DFT-LDA run on AgO2PS2Zn (#5) (remark: doubtful: it includes the strain energy of another functional's geometry) finished: energy of mixing from AgZnPO4 and AgZnPS4 in the I-4 structure = 13.43 meV/atom